Simulation summary

KCuZrSe3 (potassium copper zirconium selenide) (Cmcm, No. 63), (010)-oriented surface, against: TiO2 by band alignment (HSE06, as a correction to r2SCAN+rVV10) → HSE06 conduction band offset at the most stable surface relative to rutile TiO2 3.48 eV, hole barrier Φh from rutile TiO2 at the HSE06 level -5.87 eV, lower of the electron and hole barriers from rutile TiO2 at the HSE06 level -5.87 eV
Rh-Bi compound RhBi2 (P21/c, No. 14) by r2SCAN → ΔEf -0.22 eV atom⁻¹
Rb2Ta2WTeO12 (C2/m), (10-1) surface by r2SCAN → surface energy per unit area 1.08 J m⁻²
Mo4TcAs4 (molybdenum technetium arsenide) (I4/m, No. 87) by r2SCAN+rVV10 → D_calc 8.67 g/cm^3, E_compound − E_competing phases 34 meV per atom, cohesive energy per atom 5.05 eV atom⁻¹, density of states at the Fermi level 0.43 per eV per atom
HgSe (mercury selenide) (C2/c, No. 15) by r2SCAN+rVV10 → D_calc 8.41 g/cm^3, E_compound − E_competing phases 35 meV per atom, cohesive energy per atom 1.94 eV atom⁻¹ [experiment: HgSe (F-43m): cohesive energy = 1.82 eV per atom (298 K); HgSe (sphalerite, F-43m): density = 8.239 g/cm³ (298 K, X-ray density)]
BaCu10MnSb4S13 (Fmm2) by r2SCAN → ΔEf -0.46 eV atom⁻¹
ZrGa2Ge (zirconium gallium germanide) (I-4m2, No. 119) by r2SCAN → magnetic moment per atom 0.00 μ_B/atom
Mn4GeSi (P2/m) by r2SCAN → bulk modulus B0 86 GPa